First-principles data

LaMg<sub>3</sub>Rh<sub>8</sub> (R3m)
functional: r2SCAN meta-GGA
optical absorption per unit volume of a small spherical particle in water between 400 and 700 nm: 15 μm²/μm³
optical absorption per unit volume of a small spherical particle in water between 700 and 1350 nm: 2.8 μm²/μm³

AgMgSi<sub>2</sub>Sr (I-4m2)
functional: r2SCAN meta-GGA
unscreened free-carrier plasma energy ħω_p: 4.30 eV
unscreened plasma energy (minimum over polarisation directions): 4.01 eV
ħω of the lowest plasmon: 13.28 eV
solar absorptance at zero transmittance: 54 %
visible light transmittance of a 10 nm film: 33 %
width of the hyperbolic frequency range: 0.06 eV

AuRu<sub>4</sub>Sc<sub>5</sub> (P4/mmm)
functional: r2SCAN meta-GGA
average imaginary part of the interband relative permittivity (800–2500 nm): 26

FeGa<sub>2</sub>S<sub>3</sub>Se (P1)
functional: r2SCAN meta-GGA
magnetic moment: 0.0 μB per atom

Ag<sub>5</sub>Ga<sub>2</sub>Zn<sub>2</sub> (P-1)
functional: r2SCAN meta-GGA
remark: metallic, and in good metals electrons carry most of the heat
Pugh ratio (K/G): 7.64
longitudinal sound velocity: 3.36 km s⁻¹
speed of sound (transverse waves): 1.12 km s⁻¹
Debye sound velocity v<sub>D</sub>: 1.27 km s⁻¹
Debye temp.: 149 K
minimum lattice contribution to the thermal conductivity: 0.48 W/m·K

SrCa2WN4 (Pmn21)
functional: r2SCAN meta-GGA
bulk modulus B: 84 GPa

RaAc2ZnS5 (I4/mcm)
functional: r2SCAN+rVV10
average QTAIM atomic volume of Ra: 30.3 Å^3
average QTAIM atomic volume of Zn: 12.6 Å^3
average QTAIM atomic volume of Ac: 23.4 Å^3
average QTAIM atomic volume of S: 28.8 Å^3

YBiO2Br2 (P4mm)
functional: r2SCAN+rVV10
electron effective mass in the ab plane: 0.26 m0
electron effective mass along c: 0.47 m0